1. hexagonal rubidium potassium sodium phosphide RbKNaP (P6<sub>3</sub>mc): DFT (PBEsol) theoretical smallest direct gap 0.347 eV